DFT results

| Formula | Symmetry | System | Theory | Remark | Result |
|---|---|---|---|---|---|
| Ni₄HfMg₃ | P4/mmm | - | MACE-MPA-0 (machine-learned potential) | - | energy of formation -0.25 eV per atom |
| CoCuS₂ | - | slab model of the (112̄0) surface, about 12 Å thick (on the ordered crystal's own axes), with Zn for the outermost Co | PBEsol | - | work function 5.32 eV |
| Cu3Au-type Pt₃Ti | - | Zr_Pt center, 8.33% Zr | HSE06 | - | density of states within about 0.4 eV of the Fermi level 0.516 states/eV per atom |
| RhCaAsF | P4/nmm | - | r2SCAN | - | lattice constant a 4.023 Å; lattice constant c 8.190 Å |
| WO2 | Fm-3m | Sc substituting for W, 1 in 8 | PBEsol | - | density of states within about 0.4 eV of the Fermi level 1.044 states/eV per atom |
| InCu₄Sb | F4̄3m | Sb_Cu⁰ center, 24-atom cell | r²SCAN+rVV10+SOC | - | computed gap between filled and empty levels 0.000 eV |
| Zn₄MnZr | F4̄3m | V_Mn⁰ center, 24-atom cell | PBEsol | doubtful | net spin moment of the cell 2.019 μB |
| BiNbO₄ (bismuth orthoniobate) | C2/c | - | LDA | doubtful: it includes the strain energy of another functional's geometry | energy of formation -2.41 eV per atom |
| Al₈PAs₆Sb | Pmm2 | Sn_Sb center, 1 in 4 | HSE06 | - | computed widest gap near the Fermi level 1.049 eV; computed gap between filled and empty levels 0.000 eV |
| Sr2Ir2GaGe | P4mm | In substituting for Ge, 1 in 4 | HSE06 | - | substitution energy 0.92 eV |
| ZnInPSe | R3m | - | PET-MAD-S 1.6 (machine-learned potential) | - | shear modulus (Hill average) 28.56 GPa; Young's modulus (Hill average) 74.07 GPa; Poisson's ratio (Hill average) 0.297; longitudinal speed of sound in a polycrystal 4.473 km/s; transverse speed of sound in a polycrystal 2.405 km/s; elastic Debye temperature 275.7 K |
| InPd₂Zr₃ | P4/mmm | - | MACE-MPA-0 (machine-learned potential) | - | energy of formation -0.51 eV per atom |
| Al₃NiFe₂ | P4/mmm | - | PBEsol | - | density of states within about 0.4 eV of the Fermi level 0.799 states/eV per atom; spin polarisation near the Fermi level -37.71 %; largest spin moment on one atom 0.480 μB |
| ReCsCl₆ | - | slab model of the (112̄0) surface, about 14 Å thick (on the ordered crystal's own axes), with Br for the outermost Cl | PBEsol | - | work function 5.94 eV |
| BaLaAl2Ge2 | P-3m1 | Hg substituting for Al, 1 in 8 | PET-OMat-S (machine-learned potential) | - | substitution energy 0.21 eV |
| Ba4AsBr5 | Immm | - | PBEsol | - | energy of formation -2.08 eV per atom |